* MgCo6As2P2 (space group Amm2): r2SCAN meta-GGA ⟨q_Bader⟩(Mg) 1.67 e, ⟨q_Bader⟩(Co) 0.10 e, ⟨q_Bader⟩(As) -0.48 e, ⟨q_Bader⟩(P) -0.66 e
* ZnIn9Bi2 (space group P4/mmm): r2SCAN meta-GGA ⟨q_Bader⟩(Zn) -0.09 e, ⟨q_Bader⟩(In) 0.07 e, ⟨q_Bader⟩(Bi) -0.28 e